Computed values

At the r2SCAN level, monoclinic Ta12MoO33 (C2) (remark: signs depend on the cell's orientation) shows a piezoelectric constant d34 of 0.3 pC/N and a piezoelectric constant d36 of -0.6 pC/N. At the r2SCAN and r2SCAN+rVV10 level, Mg5TeSe4 (I-4m2) shows a largest electro-optic tensor element r_ij of 0.33 pm/V, a maximum electro-optic figure of merit n³r of 3.03 pm/V and a maximum electro-optic figure of merit n³r/ε (ε along the field) of 0.44 pm/V. According to r2SCAN, rhombohedral Y3Ag3TiS8 (R-3m) has a frequency ω of the strongest infrared-active mode of 147 cm-1, an absolute infrared intensity of the most intense band of 4414 km/mol, an infrared intensity sum of 9024 km/mol and a maximum polar LO phonon wavenumber of 320 cm-1. According to r2SCAN+rVV10, MnAl2Te4 (I-4) (at 300 K) has a phononic part of the thermal conductivity of 4.6 W/(m K), a lattice thermal conductivity κ_l in the absence of isotopic disorder of 4.7 W/(m K), a lattice thermal conductivity of a polycrystal with 100 nm grains of 2.6 W/(m K), a phonon thermal diffusivity of 3.8 mm²/s, a heat capacity at constant volume (C_v) of 1.23 MJ/(m³ K) and a heat-capacity-weighted anharmonic phonon linewidth as a percentage of frequency of 0.83. According to r2SCAN and HSE06, monoclinic Na5PuO6 (C2/m) has a frequency ω of the strongest infrared-active mode of 510 cm-1, an absolute infrared intensity of the most intense band of 1123 km/mol, an infrared intensity sum of 4840 km/mol and a maximum polar LO phonon wavenumber of 676 cm-1. According to r2SCAN, monoclinic LaTaN3 (Cm) has an isochoric specific heat capacity (298 K) of 0.260 J/g·K. According to r2SCAN, tetragonal Li2BeSiS4 (I-4) has a per-axis rms displacement of Li atoms from equilibrium at 0 K of 0.092 Å, a per-axis rms displacement of Be atoms from equilibrium at 0 K of 0.070 Å, a per-axis rms displacement of Si atoms from equilibrium at 0 K of 0.048 Å and a per-axis rms displacement of S atoms from equilibrium at 0 K of 0.053 Å. According to r2SCAN+rVV10, hexagonal CaAs (P-62m) (absolute temperature 300 K) has a lattice thermal conductivity κ_L in the a direction of 5.7 W/(m K), a b-direction phonon thermal conductivity k_ph of 5.7 W/(m K) and a lattice part of the thermal conductivity along c of 5.4 W/(m K). At the r2SCAN level, Sr4Al6O12Se (I-43m) (at 300 K) shows a cubic anharmonic force as a percentage of the harmonic force at classical thermal displacements of 15, a percentage contribution of four-phonon processes to the scattering of heat-carrying phonons of 22 and a coherence contribution to lattice thermal conductivity in percent of 29. At the r2SCAN level, Cu4MnSi2S7 (C2) (at 300 K) shows a lattice thermal conductivity κ_L in the a direction of 4.8 W/(m K), a b-direction phonon thermal conductivity k_ph of 4.2 W/(m K) and a lattice part of the thermal conductivity along c of 4.4 W/(m K). At the r2SCAN+rVV10 and r2SCAN level, rhombohedral CsNdS2 (R-3m) shows a Fröhlich α (electrons) of 2.00, a polaron binding energy for electrons of 67 meV, a conduction-band polaron mass of 0.76 m_0, a Fröhlich coupling constant α for holes of 2.60, a polaron binding energy for holes of 87 meV and a polaron-renormalized hole effective mass of 1.6 m_0. According to r2SCAN, orthorhombic C4H8ClLiO2 (P212121) has an index of refraction for a-polarized light of 1.563, a refractive index n_b (E ∥ b) of 1.536 and a n (E ∥ c) of 1.536.